Calculated properties

Within MACE-MPA-0 (machine-learned potential), tetragonal YHf₂Al₄ (I4/mmm) (+1.6% biaxial strain in the (001) plane) is found to have a ΔE vs. the undeformed cell of 5.947 meV atom⁻¹ and an average in-plane stress (tensile positive) of 2.906 GPa. trigonal Fe₅Ge (P-3m1) (+1% biaxial strain in the (11-20) plane, other dimensions held) was studied in PBEsol (remark: doubtful), where its ΔE vs. the undeformed cell equals 3.194 meV atom⁻¹. rhombohedral CsLaSTe (R3m) (-2.4% biaxial strain in the (0001) plane) was studied in PBEsol, where its ΔE vs. the undeformed cell equals 8.833 meV atom⁻¹ and its average in-plane stress (tensile positive) equals -1.569 GPa. Within PET-MAD-S 1.6 (machine-learned potential), Pb4STe3 (R-3m) (-1.5% biaxial strain in the (0001) plane) is found to have a ΔE vs. the undeformed cell of 2.526 meV atom⁻¹ and an average in-plane stress (tensile positive) of -0.822 GPa. Ba2InP2 (Cmc21) (+1.5% biaxial strain in the (001) plane, other dimensions held) was studied in PBEsol, where its ΔE vs. the undeformed cell equals 3.094 meV atom⁻¹ and its average in-plane stress (tensile positive) equals 1.111 GPa. trigonal In₂AlN₂As (P3m1) (+2% biaxial strain in the (0001) plane, other dimensions held) was studied in PET-OMat-S (machine-learned potential), where its ΔE vs. the undeformed cell equals 7.939 meV atom⁻¹ and its average in-plane stress (tensile positive) equals 3.454 GPa. monoclinic Cu₂InGa₄ (C2/m) (+1.5% biaxial strain in the (100) plane) was studied in PET-OMAD-S (machine-learned potential), where its ΔE vs. the undeformed cell equals 1.812 meV atom⁻¹ and its average in-plane stress (tensile positive) equals 1.019 GPa. rhombohedral Pb₃Cd₂S₃Te₂ (R3m) (-1.5% uniaxial strain along [1-100]) was studied in PET-MAD-S 1.6 (machine-learned potential), where its ΔE vs. the undeformed cell equals 0.859 meV atom⁻¹ and its tension-positive uniaxial stress equals -0.665 GPa.